Computed values

Ca3Mg3Pd5AuGa6 [P31m], far pair | MACE-MPA-0 (machine-learned potential) | interaction energy of the pair (negative for attraction) -0.010 eV
Sr2Pd [I4/mcm, #140], (101) surface, 12.7 Å film | TASK | theoretical band gap 0.00 eV
Rb2TeBr4I2 [I4/m, #87], neutral Te on the I site, 36-atom cell | r2SCAN+rVV10 | net spin moment of the cell 1 μB | largest spin moment on one atom 0.476 μB
MoRu2Ni [P4/mmm, #123], neutral missing Ni atom, 32-atom cell, from the pure elements | MACE-MPA-0 (machine-learned potential) | defect formation energy 2.56 eV
Ag4Zn3 [P6/mmm, #191] | DFT (r2SCAN) (remark: doubtful: the cell's symmetry or starting geometry may have kept it from a lower structure) | lattice constant a 4.949 Å | lattice constant c 5.307 Å
Mo6GaSi [Pm-3, #200], In substitutional on Si, 1 in 4 | hybrid DFT (HSE06) | substitution energy 2.21 eV
HfZrRuCo [F-43m, #216], (110) surface, 9.0 Å film | DFT (PBEsol) | surface energy 1.98 J/m²
AgCu2Zn3 [P4/mmm], (110) surface, 6.0 Å film | N12 | work function 4.16 eV
ordered Ba2HgAs0.5P1.5 [P1, #1] | hybrid DFT (HSE06) | theoretical band gap 0.92 eV
Au2Ag12In5 [C2/m] | optPBE-vdW (remark: doubtful: it includes the strain energy of another functional's geometry) | energy of formation 0.04 eV per atom
TiTa2NiSi4 [Pmm2] | DFT (PBEsol) | density of states within about 0.4 eV of the Fermi level 0.613 states/eV per atom
Ti2TaAl3 [Cmmm, #65] | DFT (PBEsol) (remark: without LO-TO splitting) | top optical phonon 321 cm⁻¹